Compound & Case & Functional & Remark & Product-state length of the newly formed H–N bond [Å] \\
\hline
clean TiN(100) surface & reaction ZnEt2 → C4H9Zn* + H* (by C-H scission, with the H going to the surface's N; ZnEt2 = diethylzinc), 1.16 nm² supercell & r2SCAN+rVV10 & the product is barely a minimum & 1.07 \\